Compound  Space group  System  Theory  Result
P₂S₃  P2₁/c, monoclinic  on the lattice of As2S3  r²SCAN+D3(BJ)  ⟨d_NN⟩ 2.144 Å; average of the 3 shortest interatomic distances from the P site 2.156 Å
ordered In₂.₅Al₀.₅N₂P  P3m1, trigonal  +2% uniaxial strain along [11-20], other dimensions held  r2SCAN meta-GGA  ⟨d_NN⟩ 2.173 Å; shortest center-to-vertex distance in the N coordination polyhedron 1.856 Å; longest N bond length in the first coordination shell 2.236 Å
S₇Sn₃TeTi  Pm, monoclinic  on the lattice of ZrSn3TeS7  r²SCAN+D3(BJ)  ⟨d_NN⟩ 2.556 Å; average of the 6 shortest interatomic distances from the Ti site 2.484 Å
CoGeNi₃Si₃  R3, rhombohedral  +3% biaxial strain in the (0001) plane, other dimensions held  r2SCAN meta-GGA  ⟨d_NN⟩ 2.367 Å; shortest center-to-vertex distance in the Ni coordination polyhedron 2.369 Å; longest Ni bond length in the first coordination shell 2.867 Å
Ge₂LaPt₂  I4/mmm, tetragonal  on the lattice of UPt2Ge2  DFT (PBEsol)  ⟨d_NN⟩ 2.600 Å; average of the 16 shortest interatomic distances from the La site 3.239 Å
CrO₆W  -  atomically thin sheet, on the lattice of WMoO6  r2SCAN meta-GGA  ⟨d_NN⟩ 1.731 Å; distance between the outermost atomic planes 6.006 Å; average of the 5 shortest interatomic distances from the Cr site 1.855 Å
NbVBr6  P-31m  on the lattice of NbVI6  r²SCAN+D3(BJ)  ⟨d_NN⟩ 2.601 Å; average of the 2 shortest interatomic distances from the Br site 2.622 Å
ordered Ta₁.₅Nb₁.₅W  Imm2, orthorhombic  on the lattice of Ta3W2Mo3  r2SCAN meta-GGA  ⟨d_NN⟩ 2.750 Å; average Nb-site bond length (first coordination sphere) 2.861 Å
Br₂IV  Ama2, orthorhombic  spins 90° spiral  rev-vdW-DF2  ⟨d_NN⟩ 2.579 Å
C₆H₄F₄Br₂N₂  P1̄, triclinic  on the lattice of C6H4F4I2N2  HSE06+D3  ⟨d_NN⟩ 1.292 Å; average Br-site bond length (first coordination sphere) 1.928 Å
Mg4AuCu2Al  C2/m  +0.75% shear strain between [100] and [010]  DFT (PBEsol)  ⟨d_NN⟩ 2.716 Å; shortest center-to-vertex distance in the Au coordination polyhedron 2.704 Å; longest Au bond length in the first coordination shell 2.778 Å
1T-HfSe₂  -  +1.12% shear strain between [11-20] and [1-100]  HSE06+D3  ⟨d_NN⟩ 2.655 Å; shortest center-to-vertex distance in the Hf coordination polyhedron 2.655 Å; longest Hf bond length in the first coordination shell 2.665 Å
Ba₆Bi₃N₂  I4/mmm, tetragonal  +2% uniaxial strain along [110], other dimensions held  r2SCAN meta-GGA  ⟨d_NN⟩ 2.922 Å; shortest center-to-vertex distance in the Bi coordination polyhedron 3.664 Å; longest Bi bond length in the first coordination shell 4.344 Å
ordered Hg₀.₆Zn₀.₄S  I4̄m2, tetragonal  +1% uniaxial strain along [001], other dimensions held  HSE06 hybrid DFT  ⟨d_NN⟩ 2.454 Å; shortest center-to-vertex distance in the S coordination polyhedron 2.383 Å; longest S bond length in the first coordination shell 2.562 Å
W2Co3PtNi2  Pmm2  on the lattice of Fe2Co3PtNi2  r2SCAN meta-GGA  ⟨d_NN⟩ 2.474 Å; average of the 12 shortest interatomic distances from the W site 2.549 Å
ordered Mg₀.₂₅Zn₀.₇₅Se  P4̄m2, tetragonal  on the lattice of CdZn3Se4  DFT (PBEsol)  ⟨d_NN⟩ 2.478 Å; average of the 4 shortest interatomic distances from the Mg site 2.568 Å